{"formula": "a-InGaZnO4 at a low density of 4.75 g/cm³", "case": "O atom (bonded to 2 In and 1 Zn at 2.00 to 2.06 Å), pristine, quenched model 1", "xc": "LAK on r2SCAN geometries", "remark": "such values missed their lab check; a learned potential made the glass", "nuclear quadrupole coupling constant C_Q of ¹⁷O [MHz]": 3.73}